When MnPt2Se6 (C2/m) is calculated with r2SCAN+rVV10, the calculated VBM–CBM gap is 0.00 eV.
When AgCuGa2Se2Te2 (C2, #5) is calculated with r2SCAN+rVV10, the net magnetization is 0.00 μ_B/atom.
We ran r2SCAN0 on Ba16MoO32Zr7 (P4/mmm, #123) (remark: the magnetic order is undecided) and found that its highest magnetic moment on any atom is 1.07 μB and its saturation magnetic polarisation J_s is 0.03 T.
When Br(i) in ordered AlAs0.5P0.5 (P-4m2, #115) is calculated with r2SCAN, against HSE06's band edges, the donor depth below E_c is 0.36 eV and the ionization energy of the deepest defect level, measured from the nearer band edge is 0.36 eV.
We ran r2SCAN meta-GGA on Zr4N5 (I4/m) and found that its modulus of rigidity is 129 GPa and its tensile modulus is 321 GPa.
We ran DFT (PBEsol) on Ge2Zr (Cmcm, #63) and found that its net magnetization is 0.00 μ_B/atom.
When CuMgVO4 (Cmcm) is calculated with an optimally tuned hybrid (PBE-based), the tuned amount of Fock exchange in the short range is 25.6 % and the spread of the WF selected for tuning is 1.87 Å².
When CuZn16Sn15Sb16As16 (P1) is calculated with r2SCAN+rVV10, the modulus of rigidity is 24 GPa and the tensile modulus is 64 GPa.